When an yttrium-site vacancy (V$_{\mathrm{Y}}$) in cubic Y$_2$O$_3$ (on the Y site with 6 O neighbours at a mean 2.28 Å, net spin 2 μB at charge +1 and 1 μB at charge 0) is calculated with HISS + one-dimensional multiphonon theory with HSE06 coupling (remark: the carrier changes its orbital on the way; the host also self-traps holes; from an extrapolated curve; such values missed their lab check badly, and real capture can be far faster), the direct MPE hole capture cross section at 300 K (initial charge 0) is 6.9e-15 cm².

When one Ca atom on free-standing 1L 1H-MoS$_2$ with a 21.8°-misoriented 5-7 tilt boundary with Mo-Mo bonds (where it lands) is calculated with r²SCAN+rVV10 (remark: this method missed its lab check), the out-of-plane distance from the centre plane of the sheet is 2.70 angstrom.

When the dissociation of adsorbed Hf(NH$_2$)Br$_4$ into adsorbed Hf(NH)Br$_4$ and H on the Hf/N-terminated HfN(100) surface is calculated with RPBE//rev-vdW-DF2 (remark: this method puts whole depositions too far uphill), the energy of reaction with all species adsorbed separately is -0.36 eV.

We ran r²SCAN+rVV10 on ZrCl$_4$ on (2×2)-reconstructed GaAs(100) terminated in As–S bonded pairs (coverage 0.78 per nm², intact) and found that its closest bonding distance of adsorbate Zr to surface S is 2.95 angstrom and its largest Δr(Zr–Cl) upon adsorption is 0.052 angstrom.